First-principles data

PBEsol gives Zn3SSeTe in Imm2 a hole mass (harmonic mean over directions) of 0.232 m_e, a shear modulus (Hill average) of 28.13 GPa, a Young's modulus (Hill average) of 73.45 GPa, a Poisson's ratio (Hill average) of 0.305 and a longitudinal speed of sound in a polycrystal of 4.380 km/s.
PBEsol predicts that In5P3S3 in Pmm2 has a hole mass (harmonic mean over directions) of 1.068 m_e and a median energy of the optical transitions of 4.344 eV.
HSE06+D3(BJ) gives SiBiTe3 in P-31m a hole mass (harmonic mean over directions) of 0.289 m_e.
PBEsol predicts that ordered Mg0.4Cd0.4Hg0.2S in Cm has a hole mass (harmonic mean over directions) of 0.434 m_e, a shear modulus (Hill average) of 17.26 GPa, a Young's modulus (Hill average) of 47.20 GPa, a Poisson's ratio (Hill average) of 0.367 and a longitudinal speed of sound in a polycrystal of 4.324 km/s.
SCAN gives Cs2PdH4 in P42/mnm (remark: doubtful) a hole mass (harmonic mean over directions) of 8.402 m_e.
HSE06 gives Ge2SnSi3C6 in P1 a hole mass (harmonic mean over directions) of 0.365 m_e.
rVV10 gives a freestanding sheet of HgTeCl in P-1 (3 layers) a hole mass (harmonic mean over directions) of 0.202 m_e.
HSE06 predicts that Ra2CaSeO6 in Fm-3m (remark: doubtful) has a hole mass (harmonic mean over directions) of 2.301 m_e.
r2SCAN+D3(BJ) gives AgAuB2O4 in C2 a hole mass (harmonic mean over directions) of 1.821 m_e.
mTASK gives WSTe in Pm a hole mass (harmonic mean over directions) of 1.298 m_e.
OFR2 gives LiLa2NbO6 in P21/c (remark: doubtful) a hole mass (harmonic mean over directions) of 2.512 m_e.
rev-vdW-DF2 gives Bi3GaS3Se3 in Pm a hole mass (harmonic mean over directions) of 0.577 m_e.